Ga1 Pd1 Pt2 [Fmmm]; LAK (remark: doubtful: it includes the strain energy of another functional's geometry); E_f -0.44 eV atom⁻¹
Be1 Cs1 F5 Mg1 [P1]; HSE06 (remark: without LO-TO splitting); highest Γ-point phonon frequency 938 1/cm